Computed values

formula; system; theory; remark; result
bare amorphous HfO2 substrate; reaction Mo(CO)6 → Mo(CO)5* + CO, 1.19 nm² surface unit cell, gas-phase pressure of 10 Pa; transition-state theory on ωB97M-V//r²SCAN+rVV10; "not checked against measurements; one patch of a glass that a learned potential made"; "activation energy from the local Arrhenius slope for gaseous product desorption at 250 °C 0.26 eV; log10[k_des(product) (s⁻¹)] at 250 °C 12.0"
clean (100) surface of TiN; "reaction [C4H9S]* + Y(MeCp)3 → MeCp* + [C4H9S]Y(MeCp)2 (Y(MeCp)3 = tris(methylcyclopentadienyl)yttrium) at a full inhibitor layer of butanethiol (bound by BuSH → C4H9S* + ½ H2; 5.6 per nm²), less one molecule per cell,, 1.78 nm² surface unit cell, gas-phase pressure of 10 Pa"; transition-state theory on optB88-vdW//r²SCAN+rVV10; "not checked against measurements; from a constrained structure, not a true saddle; its electronic state is in doubt; the final products' energy is unknown; the reference layer relaxed to a lower form; with estimated vibrations"; "log₁₀ of the net reaction rate per surface site (s⁻¹) at 150 °C, side reactions ignored -45.7; log₁₀ of the net reaction rate per surface site (s⁻¹) at 250 °C, side reactions ignored -37.4; log₁₀ of the net reaction rate per surface site (s⁻¹) at 350 °C, side reactions ignored -31.8"
amorphous Si3N4 with 4.3 NH2 and 4.3 NH per nm²; "reaction C11H19O2* + H2O → Hthd + OH* at a full inhibitor layer of 2,2,6,6-tetramethyl-3,5-heptanedione (enol) (bound by Hthd + NH2* → C11H19O2* + NH3; 1.7 per nm²), 1.16 nm² cell"; rev-vdW-DF2//r²SCAN+rVV10; "r2SCAN+rVV10 missed its lab check on layers' densities and losses; crowded by its periodic images; its edge-sharing tetrahedra may be unusually reactive; one patch of a glass that a learned potential made; the slab has a lower form"; E_a from the adsorbed state 0.84 eV
methylated a-SiO2 (SiOCH model) with 2.8 Si-CH3 and 1.4 OH per nm²; "reaction [C7H17NO2Si]H* + Ru(EtCp)2 → [C7H17NO2Si]Ru(EtCp)* + EtCpH (Ru(EtCp)2 = bis(ethylcyclopentadienyl)ruthenium) at a full inhibitor layer of (3-aminopropyl)triethoxysilane (bound by APTES + H* → SiC7H18NO2* + C2H6O; 0.7 per nm²), 1.45 nm² surface unit cell, gas-phase pressure of 10 Pa"; transition-state theory on optB88-vdW//r²SCAN+rVV10; "not checked against measurements; an unconfirmed saddle; one patch of a glass that a learned potential made; the slab may have a lower form; with estimated vibrations"; "Arrhenius activation energy referenced to the adsorbed state at 250 °C 2.01 eV; log10 of the forward rate constant from the adsorbed state (s⁻¹) at 250 °C -6.2; decadic logarithm of the reverse reaction rate constant, k in s⁻¹, at 250 °C 12.9; log10 of the reaction probability at 250 °C -18.0"
clean (110) surface of molybdenum; "reaction [C8H17O3P]H* + MoCl5 → [C8H17O3P]MoCl4* + HCl at a full inhibitor layer of octylphosphonic acid (bound by OctPO3H2 → PC8H18O3* + ½ H2; 5.9 per nm²), 1.54 nm² surface unit cell, gas-phase pressure of 10 Pa"; transition-state theory on rev-vdW-DF2//r²SCAN+rVV10; "not checked against measurements; from a constrained structure, not a true saddle; the adsorbed precursor is ionized, so this holds only at about one per cell; the final products' energy is unknown; with estimated vibrations"; "log₁₀ of the net reaction rate per surface site (s⁻¹) at 250 °C, side reactions ignored -70.1; log₁₀ of the net reaction rate per surface site (s⁻¹) at 400 °C, side reactions ignored -54.7; log₁₀ of the net reaction rate per surface site (s⁻¹) at 550 °C, side reactions ignored -44.9"
bare Ru(0001); "reaction CoCp2 → C10H9Co* + H* (by C-H scission; CoCp2 = bis(cyclopentadienyl)cobalt) at a full inhibitor layer of acetylacetone (enol) (bound by Hacac → C5H7O2* + ½ H2; 2.5 per nm²), less one molecule per cell,, 1.57 nm² cell"; rev-vdW-DF2//r²SCAN+rVV10; not checked against measurements; "energy of the transition state with respect to the separated reactants -0.88 eV; E_a from the adsorbed state 0.21 eV; ΔE_TS, inhibited minus uninhibited surface, each at its best site 0.55 eV; reaction energy from the separated reactants to the adsorbed products -1.27 eV"
clean (110) surface of tungsten; "reaction [C4H9S]* + HfCp(OMe)3 → OMe* + [C4H9S]Hf(C5H5)(OMe)2 (HfCp(OMe)3 = (cyclopentadienyl)trimethoxohafnium) at a full inhibitor layer of butanethiol (bound by BuSH → C4H9S* + ½ H2; 6.1 per nm²), less one molecule per cell,, supercell area of 1.48 nm²"; r²SCAN+rVV10; "not checked against measurements; from a constrained structure, not a true saddle; the reference layer relaxed to a lower form"; "energy of the transition state with respect to the separated reactants 2.78 eV; E_a from the adsorbed state 3.51 eV"
amorphous MoO3 with 4.1 OH/nm² (model of the native oxide on Mo); "reaction Ru(EtCp)2 → C14H17Ru* + H* (by C-H scission; Ru(EtCp)2 = bis(ethylcyclopentadienyl)ruthenium) at a full inhibitor layer of pyridine (bound by pyridine → C5H4N* + H*; 2.0 per nm²), less one molecule per cell,, 1.46 nm² surface unit cell, gas-phase pressure of 10 Pa"; transition-state theory on optB88-vdW//r²SCAN+rVV10; "not checked against measurements; an unconfirmed saddle; its electronic state is in doubt; one patch of a glass that a learned potential made; with estimated vibrations"; log10 of the forward rate constant from the adsorbed state (s⁻¹) at 250 °C -8.7
hydroxylated monoclinic ZrO2(-111), with 4.5 bridging OH per nm², carrying the product of O-H* + Mo(MeCp)(CO)2(NO) → O-Mo(CO)2(NO)* + MeCpH; H2 adsorbed, supercell area of 1.33 nm²; transition-state theory on optB88-vdW//r²SCAN+rVV10; "not checked against measurements; the reference surface relaxed to a lower form"; "150 °C rate constant for desorption as the intact molecule, as log10(k/s⁻¹) 12.0; 250 °C rate constant for desorption as the intact molecule, as log10(k/s⁻¹) 12.0; 350 °C rate constant for desorption as the intact molecule, as log10(k/s⁻¹) 12.0; 450 °C rate constant for desorption as the intact molecule, as log10(k/s⁻¹) 12.0"
clean (111) surface of copper; "reaction [C2H3O2]* + HfCp2Me2 → Me* + [C2H3O2]Hf(C5H5)2Me* (HfCp2Me2 = bis(cyclopentadienyl)dimethylhafnium) at a full inhibitor layer of acetic acid (bound by AcOH → C2H3O2* + ½ H2; 6.7 per nm²), supercell area of 1.48 nm²"; rev-vdW-DF2//r²SCAN+rVV10; not checked against measurements; "energy of the transition state with respect to the separated reactants 1.61 eV; E_a from the adsorbed state 2.00 eV"
clean (111) surface of platinum; "reaction Ru(tmm)(CO)3 → Ru(tmm)(CO)2* + CO* (Ru(tmm)(CO)3 = tricarbonyl(trimethylenemethane)ruthenium) at a full inhibitor layer of butylphosphonic acid (bound by BuPO3H2 → PC4H10O3* + ½ H2; 4.8 per nm²), supercell area of 1.67 nm²"; rev-vdW-DF2//r²SCAN+rVV10; "not checked against measurements; from a constrained structure, not a true saddle; the inhibitors move aside, over an unknown barrier"; "energy of the transition state with respect to the separated reactants 3.18 eV; E_a from the adsorbed state 3.48 eV; ΔE_TS, inhibited minus uninhibited surface, each at its best site 6.18 eV"
uncovered cubic TaN(100) in a distorted form; "reaction Ru(EtCp)2 → C14H17Ru* + H* (by C-H scission, on the surface's metal atoms; Ru(EtCp)2 = bis(ethylcyclopentadienyl)ruthenium), supercell area of 1.54 nm²"; r²SCAN+rVV10; "not checked against measurements; a structure isn't fully relaxed; the ideal slab's distortion is peculiar to this cell"; reaction energy to the adsorbed products relative to the separated reactants (annealed surface) -2.23 eV